DFT results

Within PET-OMat-S (machine-learned potential), Sn₂Ge₅C (R3m, rhombohedral) is found to have an E_form of 0.3 eV atom⁻¹.
Ni₂RuFe (Fm3̄m, cubic) was studied in MACE-MPA-0 (machine-learned potential) (remark: not the ground state), where its E_form equals 0.2 eV atom⁻¹.